DD-r2SCAN gives Mg on Al's site next to N on O's site in rhombohedral LaAlO3 (R-3c) (in its lowest form at each charge) (remark: rough, as the host's stress is far from linear; not checked against measurements) a rate of change with pressure of E_T − E_V for the (+4/+3) level of -21 meV/GPa and a linear pressure coefficient of E_CBM − ε(+4/+3) of 13 meV/GPa.